Computed values

r²SCAN on HSE06 geometries run on wurtzite OZn (space group P6_3mc), (V_Zn–S_O) defect complex, charge -1, spin 1/2, about Cs symmetry, nucleus: Zn with 3 O at 1.94 to 1.96 Å and 1 S at 2.31 Å, 2.31 Å from the atom with the most spin (remark: this charge is never the stable one; the isotropic part lacks core polarization) finished: isotropic part of the zinc-67 hyperfine coupling = -8.38 MHz, ⁶⁷Zn anisotropic hyperfine constant b (A∥ = a + 2b) = 2.07 MHz